A hafnium-for-tantalum substitution in TiTaAl₂ in #65 (1 in 9) was studied in PBEsol, where its mean density of states in a window of roughly ±0.4 eV centred on E_F equals 0.640 states/eV per atom.
Within optB88-vdW, ZrSiO in P4/nmm is found to have a mean density of states in a window of roughly ±0.4 eV centred on E_F of 0.197 states/eV per atom.
Co substituting for Ni in HfNi2Si2 in I4/mmm (1 in 10) was studied in PW91, where its mean density of states in a window of roughly ±0.4 eV centred on E_F equals 0.559 states/eV per atom.
Pt substituting for Ni (next to 3 In and 6 Th) in ThNiIn in P-62m (16.7% Pt) was studied in r2SCAN+SOC, where its mean density of states in a window of roughly ±0.4 eV centred on E_F equals 0.546 states/eV per atom.
Within r2SCAN+rVV10, TaMoS₄ in #187 (remark: doubtful) is found to have a mean density of states in a window of roughly ±0.4 eV centred on E_F of 0.314 states/eV per atom.
A neutral sulfur-site vacancy (site 1 of 4) in NbMo₃S₈ in #187 (36-atom cell) was studied in optB88-vdW, where its mean density of states in a window of roughly ±0.4 eV centred on E_F equals 0.240 states/eV per atom.
Within PBEsol, an oxygen-for-nitrogen substitution (site 8 of 8) in TaWTi₂N₄ in #156 (4.17% O) is found to have a mean density of states in a window of roughly ±0.4 eV centred on E_F of 0.393 states/eV per atom.
Within LDA, P substituting for S (next to 3 V) in WVS4 in P-6m2 (25% P) is found to have a mean density of states in a window of roughly ±0.4 eV centred on E_F of 0.567 states/eV per atom, a total spin moment m_s of the cell of 0.000 Bohr magnetons and a largest single-site spin moment (m_max) of 0.000 Bohr magnetons.
Cl substituting for S in CuS2 in Pa-3 (1 in 16) was studied in MS2, where its mean density of states in a window of roughly ±0.4 eV centred on E_F equals 0.488 states/eV per atom.
Within LAK, a neutral tantalum-site vacancy in TaW₂N₃ in #187 (24-atom cell) is found to have a mean density of states in a window of roughly ±0.4 eV centred on E_F of 0.283 states/eV per atom.
Within PBEsol, Ni₁₂Al₂BiSb in #42 is found to have a mean density of states in a window of roughly ±0.4 eV centred on E_F of 0.801 states/eV per atom and an enthalpy of mixing ΔH_mix from the Pmm2 end members Ni₆AlBi and Ni₆AlSb of 1.471 meV per atom.
Within PBEsol, a neutral silicon-site vacancy (site 2 of 4) in CoNiSi₄ in #2 (36-atom cell) is found to have a mean density of states in a window of roughly ±0.4 eV centred on E_F of 0.268 states/eV per atom.
HfTi2N3 in P-3m1 was studied in LDA, where its mean density of states in a window of roughly ±0.4 eV centred on E_F equals 0.365 states/eV per atom.
Neutral molybdenum on the arsenic site (next to 2 Hf and 4 Mo) in HfMoAs₂ in #44 (36-atom cell) was studied in PBEsol, where its mean density of states in a window of roughly ±0.4 eV centred on E_F equals 0.342 states/eV per atom.
C11b WSi₂ (under -3.6% of biaxial strain in the (001) plane) was studied in revPBE, where its mean density of states in a window of roughly ±0.4 eV centred on E_F equals 0.147 states/eV per atom.
A neutral Te-on-In antisite in InGaTe2 in R-3m (28-atom cell) was studied in r²SCAN, where its mean density of states in a window of roughly ±0.4 eV centred on E_F equals 0.406 states/eV per atom.
Within PBE, La₃Al₁₁ in #12 is found to have a mean density of states in a window of roughly ±0.4 eV centred on E_F of 0.333 states/eV per atom.
Lead at a substitutional site in Nb in #229 (1 in 32) was studied in PBE, where its mean density of states in a window of roughly ±0.4 eV centred on E_F equals 1.236 states/eV per atom.
A cobalt-for-palladium substitution in PdNi₂ in #164 (25% Co) was studied in PBEsol (remark: doubtful), where its mean density of states in a window of roughly ±0.4 eV centred on E_F equals 1.464 states/eV per atom, its total spin moment m_s of the cell equals 7.793 Bohr magnetons and its largest single-site spin moment (m_max) equals 1.788 Bohr magnetons.
Au substituting for Ag in Ag in Fm-3m (1 in 27) was studied in PBEsol (remark: doubtful), where its mean density of states in a window of roughly ±0.4 eV centred on E_F equals 0.267 states/eV per atom.
Within PBE, a neutral Cu interstitial in Cs2HgGeCl6 in Amm2 (30-atom cell) is found to have a mean density of states in a window of roughly ±0.4 eV centred on E_F of 0.050 states/eV per atom.
Within PBE, an indium-for-germanium substitution (site 1 of 2) in Ge₂SbGaTe₅ in #156 (25% In) is found to have a mean density of states in a window of roughly ±0.4 eV centred on E_F of 0.309 states/eV per atom.
Within PBE, an antimony-for-molybdenum substitution in WMoN₂ in #156 (25% Sb) (remark: doubtful: the average over energy may be far from the value at the Fermi level itself, and can even change the other way) is found to have a mean density of states in a window of roughly ±0.4 eV centred on E_F of 0.557 states/eV per atom.
Sn3Ge2Si in P3m1 was studied in LDA, where its mean density of states in a window of roughly ±0.4 eV centred on E_F equals 0.078 states/eV per atom.